{"formula": "KNa2YBr6", "sg": "R3", "xc": "vdW-DF-C09", "remark": "doubtful", "harmonic mean of the directional hole effective masses [m_e]": 7.418}
{"formula": "orthorhombic CoPSe", "sg": "Pca21, No. 29", "xc": "hybrid DFT (HSE06)", "remark": "doubtful", "harmonic mean of the directional hole effective masses [m_e]": 0.318}
{"formula": "Bi3ScO6", "sg": "R-3", "xc": "DFT-PBEsol", "remark": "doubtful", "harmonic mean of the directional hole effective masses [m_e]": 1.247}
{"formula": "orthorhombic radium silver tin selenide (RaAg2SnSe4)", "sg": "I222, No. 23", "xc": "r2SCAN+SOC", "harmonic mean of the directional hole effective masses [m_e]": 0.424}
{"formula": "trigonal InGaSSe", "sg": "P3m1, No. 156", "case": "freestanding sheet, layer number N = 1", "xc": "r2SCAN+D3(BJ)-ATM", "harmonic mean of the directional hole effective masses [m_e]": 0.305}
{"formula": "tetragonal MgZnCdHgTe4", "sg": "I-4, No. 82", "xc": "hybrid DFT (HSE06)", "harmonic mean of the directional hole effective masses [m_e]": 0.239, "energy of mixing ΔE_mix (reference states: MgCd2HgTe4 and MgZn2HgTe4, both in space group I-4) [meV/atom]": 1.550}
{"formula": "monoclinic CdZn3STe3", "sg": "Cm, No. 8", "xc": "DFT-PBEsol", "harmonic mean of the directional hole effective masses [m_e]": 0.191}
{"formula": "rhombohedral Zn4SiGe3O12", "sg": "R3, No. 146", "xc": "DFT-PBEsol", "harmonic mean of the directional hole effective masses [m_e]": 2.374, "Voigt–Reuss–Hill shear modulus [GPa]": 113.3, "E_Hill [GPa]": 289.7, "ω_max(Γ) of the simulation cell [cm-1]": 746.2, "energy of mixing ΔE_mix (reference states: ZnGeO3 and ZnSiO3, both in space group R3c) [meV/atom]": 5.784, "ν (Hill average)": 0.279}